Computed values

At the DFT (r2SCAN) level, Sc2HfN2 (space group No. 166) shows a Sc 3d PDOS per atom integrated over occupied states of 1.7, an occupied Sc 3d band center relative to the Fermi level of -2.52 eV, a Hf 5d PDOS per atom integrated over occupied states of 2.4, an occupied Hf 5d band center relative to the Fermi level of -4.45 eV, a N 2p PDOS per atom integrated over occupied states of 4.2 and an occupied N 2p band center relative to the Fermi level of -5.21 eV.

At the DFT (r2SCAN) level, CoZnGe (space group No. 129) shows a Co 3d PDOS per atom integrated over occupied states of 8.1, an occupied Co 3d band center relative to the Fermi level of -1.89 eV, a Zn 3d PDOS per atom integrated over occupied states of 9.9, an occupied Zn 3d band center relative to the Fermi level of -7.58 eV, a Ge 4s PDOS per atom integrated over occupied states of 1.6 and an occupied Ge 4s band center relative to the Fermi level of -9.21 eV.

At the DFT (r2SCAN) level, Ca3Au3Zn2 (space group No. 63) shows an Au 5d PDOS per atom integrated over occupied states of 9.8, an occupied Au 5d band center relative to the Fermi level of -4.83 eV, a Zn 3d PDOS per atom integrated over occupied states of 10 and an occupied Zn 3d band center relative to the Fermi level of -7.53 eV.

According to DFT (r2SCAN), Y3Co4Si4 (space group No. 71) has an Y 4d PDOS per atom integrated over occupied states of 2.2, an occupied Y 4d band center relative to the Fermi level of -2.61 eV, a Co 3d PDOS per atom integrated over occupied states of 8.0, an occupied Co 3d band center relative to the Fermi level of -1.91 eV, a Si 3p PDOS per atom integrated over occupied states of 3.0 and an occupied Si 3p band center relative to the Fermi level of -3.25 eV.

According to DFT (r2SCAN), Ba3Mg2Au4 (space group No. 12) has a Ba 5p PDOS per atom integrated over occupied states of 6.0, an occupied Ba 5p band center relative to the Fermi level of -14.16 eV, an Au 5d PDOS per atom integrated over occupied states of 9.8 and an occupied Au 5d band center relative to the Fermi level of -4.71 eV.

According to DFT (r2SCAN), Sc4CuZn2Ga (space group No. 166) has a Sc 3d PDOS per atom integrated over occupied states of 2.0, an occupied Sc 3d band center relative to the Fermi level of -1.73 eV, a Cu 3d PDOS per atom integrated over occupied states of 9.7, an occupied Cu 3d band center relative to the Fermi level of -3.23 eV, a Zn 3d PDOS per atom integrated over occupied states of 9.9 and an occupied Zn 3d band center relative to the Fermi level of -7.36 eV.

According to DFT (r2SCAN), ordered CaIn0.5Al0.5 (space group No. 123) has an In 5s PDOS per atom integrated over occupied states of 1.6, an occupied In 5s band center relative to the Fermi level of -5.38 eV, an In 5p PDOS per atom integrated over occupied states of 2.8, an occupied In 5p band center relative to the Fermi level of -1.64 eV, an Al 3p PDOS per atom integrated over occupied states of 2.7 and an occupied Al 3p band center relative to the Fermi level of -1.50 eV.

At the r2SCAN+rVV10 level, ordered Ba0.5Sr0.5AgBi (space group No. 164) shows a Ba 5p PDOS per atom integrated over occupied states of 6.0, an occupied Ba 5p band center relative to the Fermi level of -14.35 eV, an Ag 4d PDOS per atom integrated over occupied states of 9.9, an occupied Ag 4d band center relative to the Fermi level of -5.28 eV, a Bi 6s PDOS per atom integrated over occupied states of 1.8 and an occupied Bi 6s band center relative to the Fermi level of -11.19 eV.

According to DFT (r2SCAN), Hf6AlSn (space group No. 123) has a Sn 5p PDOS per atom integrated over occupied states of 3.0 and an occupied Sn 5p band center relative to the Fermi level of -3.36 eV.

At the r2SCAN+rVV10 level, KHg(CN)2I (space group Cmcm) shows a N 2p PDOS per atom integrated over occupied states of 3.5, a normalized first moment of the occupied N 2p projected density of states about the VBM of -3.75 eV, an I 5p PDOS per atom integrated over occupied states of 5.7 and a normalized first moment of the occupied I 5p projected density of states about the VBM of -1.06 eV.

According to r2SCAN+rVV10, KFeSeS (space group No. 5) has a S 3p PDOS per atom integrated over occupied states of 4.9 and a normalized first moment of the occupied S 3p projected density of states about the VBM of -2.72 eV.

According to DFT (r2SCAN), LaRh4Ga6 (space group P-6m2) has a Ga 4s PDOS per atom integrated over occupied states of 1.1, an occupied Ga 4s band center relative to the Fermi level of -6.67 eV, a Ga 4p PDOS per atom integrated over occupied states of 1.9 and an occupied Ga 4p band center relative to the Fermi level of -3.67 eV.